DFT results

SnRb2F2Cl4 [C2/m]
functional: r²SCAN+SOC
remark: doubtful
harmonic average of the effective mass of holes over crystal directions: 1.628 m_0

CaTeO4 [P2/c]
functional: PBEsol
harmonic average of the effective mass of holes over crystal directions: 2.916 m_0
Hill shear modulus: 48.36 GPa
VRH Young's modulus: 125.3 GPa
ν_VRH: 0.296
longitudinal sound velocity v_l (polycrystalline): 5.843 km/s

ordered ZnGe0.5Si0.5N2 [I-4]
functional: PBEsol
remark: doubtful
harmonic average of the effective mass of holes over crystal directions: 0.679 m_0

ordered In0.5Al0.5P0.25Sb0.5As0.25 [C2]
functional: PBEsol
harmonic average of the effective mass of holes over crystal directions: 0.134 m_0
Hill shear modulus: 28.97 GPa
VRH Young's modulus: 74.48 GPa
ν_VRH: 0.285
Vickers hardness H_V from an empirical formula: 4.374 GPa

Na2Ag3F4Br [Cm]
functional: r²SCAN
harmonic average of the effective mass of holes over crystal directions: 1.710 m_0
highest Γ-point phonon frequency of the simulation cell: 364.6 cm^-1

ordered Mg0.5Cd0.5S0.25Se0.5Te0.25 [Amm2]
functional: PBEsol
harmonic average of the effective mass of holes over crystal directions: 0.332 m_0
Hill shear modulus: 14.84 GPa
VRH Young's modulus: 40.30 GPa
ν_VRH: 0.358
longitudinal sound velocity v_l (polycrystalline): 3.893 km/s

Ti3CO8 [P1]
functional: MS-PBEl
harmonic average of the effective mass of holes over crystal directions: 3.405 m_0

Li2GeMoN4 [I-4]
functional: r²SCAN
remark: doubtful
harmonic average of the effective mass of holes over crystal directions: 1.323 m_0

ordered Mg0.5Cd0.25Zn0.25Te [I-42m]
functional: PBEsol
harmonic average of the effective mass of holes over crystal directions: 0.277 m_0
Hill shear modulus: 14.37 GPa
VRH Young's modulus: 38.55 GPa
elastic stiffness coefficient c11: 52.37 GPa
elastic stiffness coefficient c12: 34.82 GPa

Bi4SSeTe4 [Pm]
functional: LAK
harmonic average of the effective mass of holes over crystal directions: 0.337 m_0

ordered Ba0.5Sr0.5CdOS [P3m1]
functional: r²SCAN
harmonic average of the effective mass of holes over crystal directions: 0.687 m_0

sodium indium tin fluoride NaInSnF6 [P312]
functional: LDA
harmonic average of the effective mass of holes over crystal directions: 1.198 m_0

HgMg3Te2Se2 [Cmm2]
functional: LAK
remark: doubtful
harmonic average of the effective mass of holes over crystal directions: 0.351 m_0

lead gallium niobium oxide Pb2GaNbO6 [P4/mmm]
functional: PBEsol
harmonic average of the effective mass of holes over crystal directions: 0.461 m_0
Hill shear modulus: 92.63 GPa
VRH Young's modulus: 237.0 GPa
elastic stiffness coefficient c11: 327.6 GPa
elastic stiffness coefficient c12: 111.4 GPa

copper gold iodide Cu3AuI4 [P-43m]
functional: N12
harmonic average of the effective mass of holes over crystal directions: 0.361 m_0
Hill shear modulus: 12.93 GPa
VRH Young's modulus: 34.90 GPa
highest Γ-point phonon frequency of the simulation cell: 129.4 cm^-1
alloy formation enthalpy from the F-43m parent compounds CuI and AuI: 6.538 meV atom⁻¹
ν_VRH: 0.350

CaSiTeO6 [P312]
functional: r²SCAN
remark: doubtful
harmonic average of the effective mass of holes over crystal directions: 3.994 m_0